DFT results

At the LDA level, ordered Sn$_{0.25}$Ge$_{0.5}$Si$_{0.25}$O$_2$ (Imm2) (pressure: 4 GPa) shows a cell volume per atom of 9.3 Å³/atom.